crystal & space group & system & method & result \\
\hline
monoclinic ZrPb2GeN4 & Cm & - & HSE06 & calculated VBM–CBM gap 2.4 eV \\
In3BP2As2 & Cm & - & PET-MAD-S 1.6 (machine-learned potential) & E_f -0.1 eV per atom \\
monoclinic Al3Cu3Ag2 & C2/m & - & PBEsol & near-Fermi-level density of states (DOS, window half-width ≈ 0.2 eV) 0.224 states/eV per atom \\
PbCdTe2 & R-3m & - & PBE & atomic volume 32 A^3/atom \\
tetragonal BaReSbBi & I4/mmm & - & PBEsol & atomic volume 28 A^3/atom \\
layered LiCoO2 & R-3m & +1.5% uniaxial strain along [0001] & GW (G₀W₀@PBE) & calculated lowest direct bandgap 1.916 eV \\
trigonal Cd2MgSeTe2 & P3m1 & [1-100] axis strained uniaxially by -2.4% & PBEsol & frequency of the lowest Γ-point optical mode (negative values denote imaginary frequencies) 25.43 1/cm \\
NaLiFe2Sb2 & P4mm & - & MACE-MPA-0 (machine-learned potential) & bulk modulus K 38 GPa \\